Calculations on WMo₃N₂ (space group Cm) (-4.5% (001) biaxial strain, out-of-plane dimension fixed) with PBE yield a N(E) within ~0.4 eV of EF of 0.572 states/eV per atom, a strain energy per atom of 123.5 meV/atom and an average in-plane stress (tensile positive) of -38.80 GPa.
With PBEsol, we obtain for NbRu₂IrO₈ (space group Imm2) (under an applied pressure of 5 GPa) a N(E) within ~0.4 eV of EF of 0.467 states/eV per atom.
With optB86b-vdW, we obtain for Ni₆MoSi₆ (space group P6/mmm) ((0001)-plane biaxial strain: +2.4%) (remark: doubtful) a N(E) within ~0.4 eV of EF of 0.424 states/eV per atom.
With rVV10, we obtain for B₄N₃Sb (space group C2/m) (remark: doubtful) a N(E) within ~0.4 eV of EF of 0.113 states/eV per atom.
Calculations on LiCrNbO₄ (space group P4₃22) with LDA yield a N(E) within ~0.4 eV of EF of 0.333 states/eV per atom, a spin polarization around the Fermi energy of 19.46 % and a max. atomic spin moment ms of 2.900 Bohr magnetons.
Calculations on Pt₆Si₅ (space group P2₁/m) (uniaxial [010] strain of -3%) with LDA yield a N(E) within ~0.4 eV of EF of 0.165 states/eV per atom.
With PBE, we obtain for LuCu₆Al₆ (space group Immm) a N(E) within ~0.4 eV of EF of 0.280 states/eV per atom.
Calculations on Mg₂LaPd₉ (space group R3̄m) (in the Mg₂LaNi₉ lattice) with PBE yield a N(E) within ~0.4 eV of EF of 0.521 states/eV per atom.
Calculations on Al4HfZrC5 (space group R3m) (-1.5% biaxial strain in the (0001) plane) with r2SCAN yield a N(E) within ~0.4 eV of EF of 0.147 states/eV per atom, a strain energy per atom of 8.637 meV/atom and an average in-plane stress (tensile positive) of -7.914 GPa.
Calculations on Ba₄SbNbS₈ (space group C2/m) (uniaxial [010] strain of +1.2%) with PBE yield a N(E) within ~0.4 eV of EF of 0.187 states/eV per atom, a strain energy per atom of 1.066 meV/atom and a uniaxial stress σ (positive in tension) of 0.936 GPa.
With PBE, we obtain for CrHfCN (space group Pm) (in the CrTiCN lattice) a N(E) within ~0.4 eV of EF of 0.237 states/eV per atom and a max. atomic spin moment ms of 1.771 Bohr magnetons.
Calculations on Al4HfC4 (space group P-3m1) with rev-vdW-DF2 yield a N(E) within ~0.4 eV of EF of 0.108 states/eV per atom.
Calculations on VSi₅C₅Sn (space group Cm) with PBE yield a N(E) within ~0.4 eV of EF of 0.170 states/eV per atom, a spin polarization around the Fermi energy of -15.60 % and a max. atomic spin moment ms of 0.392 Bohr magnetons.
With PBEsol, we obtain for Ta2Mo2Co11Ni (space group Amm2) (-1.5% biaxial strain in the (001) plane) a N(E) within ~0.4 eV of EF of 0.889 states/eV per atom, a spin polarization around the Fermi energy of -5.51 %, a max. atomic spin moment ms of 0.267 Bohr magnetons and an average in-plane stress (tensile positive) of -8.123 GPa.
Calculations on Th₂Zn₁₇ (space group R3̄m) with PBEsol yield a N(E) within ~0.4 eV of EF of 0.254 states/eV per atom.
Calculations on Mo₃ReS₆Se₂ (space group Cm) with GFN1-xTB (tight binding) yield a N(E) within ~0.4 eV of EF of 0.235 states/eV per atom.
Calculations on Ni₂AsSb (space group Cm) with revPBE yield a N(E) within ~0.4 eV of EF of 0.505 states/eV per atom.
Calculations on Sc₃Co₂Ge₃ (space group Cmcm) with LDA yield a N(E) within ~0.4 eV of EF of 0.694 states/eV per atom.
With PBE, we obtain for TaSiC₂ (space group P3m1) ((0001)-plane biaxial strain: -0.5%) a N(E) within ~0.4 eV of EF of 0.345 states/eV per atom, a strain energy per atom of 0.866 meV/atom and an average in-plane stress (tensile positive) of -2.086 GPa.
With r2SCAN, we obtain for Sb₄P₃I₃ (space group Pm) (remark: doubtful) a N(E) within ~0.4 eV of EF of 0.219 states/eV per atom.
With PBE, we obtain for CoNi3Si4 (space group Pmc21) (+1.6% biaxial strain in the (001) plane) a N(E) within ~0.4 eV of EF of 0.315 states/eV per atom, a strain energy per atom of 3.873 meV/atom and an average in-plane stress (tensile positive) of 3.218 GPa.
Calculations on HfW₂TaSi₄ (space group Pm) with rVV10 yield a N(E) within ~0.4 eV of EF of 0.492 states/eV per atom.
Calculations on PdNiAg2 (space group Pmmm) (spins ferromagnetic) with rSCAN (remark: doubtful) yield a N(E) within ~0.4 eV of EF of 0.787 states/eV per atom and a spin polarization around the Fermi energy of -59.58 %.
With PBE, we obtain for ZrW₂TaSi₈ (space group C222) a N(E) within ~0.4 eV of EF of 0.327 states/eV per atom.